First-principles data

Formula; Symmetry; System; Method; Remark; Result
CsRbK2Ge9; I4mm; -; r2SCANh; -; volume 32.9 Å^3/atom
Cmcm CaAg(010) on R-3 CaMgC2O6(10-14); -; -; r2SCAN+rVV10; -; "shortest nearest-neighbor distance across the interface 2.34 Å; interface dipole potential step ΔV 0.472 eV"
rhombohedral MnTiO3(01-12) on trigonal SiO2(10-10); -; -; r2SCAN+rVV10; -; shortest nearest-neighbor distance across the interface 1.62 Å
rhombohedral Fe2O3(0001) covered by face-centered cubic Al(111); -; -; r2SCAN+rVV10 with HSE06 band edges; this method failed a lab check: a barrier's change between two metals on one substrate; "φ_Bn 1.05 eV; φ_Bp 2.40 eV"
2D heterostructure PtO2/HfSeS; -; -; r2SCAN+rVV10; -; "interlayer binding energy per unit area 15.7 meV/Å^2; interlayer spacing 2.93 Å; potential step due to the interface dipole 0.0649 eV"
tetragonal ZnGeP2(100)/anosovite-type Ta3N5(110) heterojunction; -; -; r2SCAN+rVV10 with HSE06 band edges; -; "valence band offset (film relative to the substrate) 1.57 eV; conduction band offset (film relative to the substrate) 1.20 eV"
cubic C(110) covered by monoclinic TaAs2(20-1); -; -; r2SCAN+rVV10 with HSE06 band edges; this method failed a lab check: a barrier's change between two metals on one substrate; "φ_Bn 4.06 eV; φ_Bp 1.24 eV"
rhombohedral Sb(0001) on antifluorite Na2Te(111); -; -; r2SCAN+rVV10; this method failed a lab check: work of separation; W_sep 0.251 J/m^2
Si0.1875Ge0.8125/Si0.96875Sn0.03125 on Si0.5Ge0.5(001); -; -; HSE06+SOC; -; "conduction band offset (second layer relative to the first layer) -0.542 eV; valence band offset (first layer relative to the second layer) 0.553 eV; theoretical band gap E_g of the first layer 0.812 eV; theoretical band gap E_g of the second layer 0.824 eV"
monoclinic HfO2(10-1) covered by hexagonal Ru(10-10); -; -; r2SCAN+rVV10 with HSE06 band edges; this method failed a lab check: a barrier's change between two metals on one substrate; "φ_Bn 2.24 eV; φ_Bp 3.42 eV"
tetragonal Ba2ZrO4(001) on cubic ZrOS(100); -; -; r2SCAN+rVV10; -; "W_sep 1.94 J/m^2; shortest nearest-neighbor distance across the interface 2.02 Å; interface dipole potential step ΔV -2.49 eV"
β-Li3Sb(100) covered by cubic TiN(100), lattice match 3; -; -; r2SCAN+rVV10 with HSE06 band edges; this method failed a lab check: a barrier's change between two metals on one substrate; "φ_Bn 0.848 eV; φ_Bp 0.180 eV"
α-CaF2(110)/cubic CuBr(110) heterojunction; -; -; r2SCAN+rVV10 with HSE06 band edges; -; "valence band offset (film relative to the substrate) -4.61 eV; conduction band offset (film relative to the substrate) 2.69 eV"
cubic ZnTe(110) on tetragonal ZnSnAs2(110); -; -; r2SCAN+rVV10; -; "W_sep 1.18 J/m^2; shortest nearest-neighbor distance across the interface 2.39 Å; interface dipole potential step ΔV -0.0592 eV"
trigonal HfS2(0001) on rhombohedral In6WO12(0001); -; -; r2SCAN+rVV10; -; "W_sep 0.368 J/m^2; shortest nearest-neighbor distance across the interface 2.98 Å; interface dipole potential step ΔV -0.473 eV"
I41/a BaWO4(101) on I4/mmm KAgO(110); -; -; r2SCAN+rVV10 with HSE06 band edges; -; "valence band offset (film relative to the substrate) -2.48 eV; conduction band offset (film relative to the substrate) 0.776 eV"
NbMo2BC; Cmcm; -; r²SCAN; -; "shear modulus μ 160 GPa; Young's modulus 407 GPa"
orthorhombic SrSnO3(010)/tetragonal BaTiO3(100) heterojunction; -; -; r2SCAN+rVV10 with HSE06 band edges; -; "valence band offset (film relative to the substrate) -0.487 eV; conduction band offset (film relative to the substrate) -0.198 eV"
cubic CoSi2(111) on trigonal CaO2H2(0001); -; -; r2SCAN+rVV10; this method failed a lab check: work of separation; W_sep 0.371 J/m^2
VN(100)/1L-MoSe2 junction; -; -; r2SCAN+rVV10 with HSE06 band edges; this method failed a lab check: a barrier's change between two contacts, against spectra; "φ_Bn 0.348 eV; φ_Bp 1.46 eV"
PbHg3CdZn4Sn3O16; P1; spin-restricted; r²SCAN; -; formation energy from the elements -1.31 eV per atom
Nb6SnC2P3; P-6m2; partner: Cu(111); r²SCAN; -; "r²SCAN adhesion energy per unit area on copper (111) 3.56 J/m^2; ratio of work of adhesion to work of cohesion for the interface with Cu(111) (DFT-r2SCAN) 1.13"
cubic C(100) on cubic Ge(100); -; -; r2SCAN+rVV10; -; "W_sep 3.42 J/m^2; shortest nearest-neighbor distance across the interface 1.96 Å"
F-43m AgI(100) on P21/c Ag2SiS3(001); -; -; r2SCAN+rVV10 with HSE06 band edges; -; "valence band offset (film relative to the substrate) 0.486 eV; conduction band offset (film relative to the substrate) 0.254 eV"